First-principles data

ThPa2O6 (space group #164) was studied in r2SCAN, where its density of states at the Fermi level with spin-orbit coupling equals 0.61 per eV per atom.

SrCaMnNbO6 (space group I-4m2) was studied in r2SCAN+U (remark: Some of its fitted couplings may be false, so none of these values can be relied on), where its mean atomic spin moment of manganese including its induced spin density equals 4 μ_B.

Within r2SCAN, Ti3Nb2B6 (space group #65) is found to have a reflectance at a wavelength of 450 nm of 48 %, a reflectance at a wavelength of 550 nm of 48 %, a reflectance at a wavelength of 633 nm of 53 % and a reflectance at a wavelength of 650 nm of 54 %.

Within r2SCAN, ErMnSi (space group #62) is found to have an Er 5d orbital occupancy per atom of 2.3, an occupied Er 5d band center relative to the Fermi level of -2.39 eV, a Mn 3d orbital occupancy per atom of 5.6, an occupied Mn 3d band center relative to the Fermi level of -2.98 eV, a Si 3p orbital occupancy per atom of 3.4 and an occupied Si 3p band center relative to the Fermi level of -2.77 eV.